DFT results

An O atom (bonded to 2 In and 1 Ga; 3.66 Å from the defect) at an O vacancy holding two H (charge +2; as one H on metal and a hydroxyl; the missing O was bonded to 2 In and 1 Zn; nearest metals In at 2.1 Å, Zn at 2.1 Å, In at 2.2 Å, Ga at 2.9 Å and Zn at 3.4 Å) in amorphous InGaZnO$_{4}$ cooled from the melt at 3 K/ps was studied in LAK on r2SCAN geometries (remark: such values missed their lab check; a learned potential made the glass), where its quadrupole coupling C_Q of ¹⁷O equals 4.99 MHz.